First-principles data

According to r2SCAN, zircon thorium germanate has an electron effective mass m* of 0.55 m0.
At the r2SCAN level, HgCuAgSiS4 (I-4) shows an electron effective mass m* of 0.19 m0.
According to r²SCAN+rVV10, C2HAgN4O2 (P2_1/c) has an electron effective mass m* of 7.30 m0.
At the r2SCAN level, PdAg3F6 (Fmmm) shows an electron effective mass m* of 1.20 m0.
According to r²SCAN+rVV10, TcNaRbBr6 (P-31c) has an electron effective mass m* of 12.00 m0.
At the r²SCAN+U level, V3FeMg2O11 (P-1) shows an electron effective mass m* of 16.00 m0.
At the r2SCAN level, Ce3As2N2 (C2/m) shows an electron effective mass m* of 12.00 m0.
At the r²SCAN+rVV10 level, Pu2UTl2Se6 (C2/m) shows an electron effective mass m* of 2.50 m0.